[HSE] scheelite-type BaWO4(101) slab [#88], top layer Ba, then O, from the bulk band edges: electron affinity = 0.32 eV
[HSE] Ba(BF4)2 [C2/m], (100) surface, ending in F over B, from the bulk band edges: electron affinity = 1.84 eV
[HSE] α-AgAlO2(11-20) slab, top layer AgAlO2, then AgAlO2, from the bulk band edges: electron affinity = 3.04 eV
[HSE] LiNbF6 [R-3], (01-12) surface, ending in F over 2 F, from the bulk band edges: electron affinity = 4.42 eV
[r²SCAN] MgTe2O5 [Pbcn], (001) surface, ending in Te over O, from the bulk band edges: electron affinity = 1.98 eV
[HSE] rhombohedral Bi6SeO12(21-34) slab [#148], top layer 2 O, then 3 O, from the bulk band edges: electron affinity = 3.09 eV
[r²SCAN] rhombohedral Sr3(AsO4)2(01-12) slab [#166], top layer O, then Sr, O and As, from the bulk band edges: electron affinity = 1.69 eV
[r²SCAN] triclinic Ge7Si25(010) slab [#1], top layer Ge2Si6, then Ge2Si6 and GeSi7, from the bulk band edges: electron affinity = 4.31 eV
[HSE] monoclinic EuAl3(BO3)4(100) slab [#5], top layer O, then a half-occupied layer of O, AlB, a half-occupied layer of O and O, from the bulk band edges: electron affinity = 5.16 eV
[HSE] monoclinic Cu2CdSiTe2S2(110) slab [#5], top layer a half-occupied layer of Te, then Cd, from the bulk band edges: electron affinity = 3.84 eV
[HSE] rhombohedral SrNiF6(11-20) slab [#166], top layer 2 F, then SrNiF2, from the bulk band edges: electron affinity = 7.02 eV
[r2SCAN+rVV10] orthorhombic ZrSe3(130) slab [#63], top layer Se, then Se (out of ZrSe), Zr (out of ZrSe), Se and Se, from the bulk band edges: electron affinity = 4.77 eV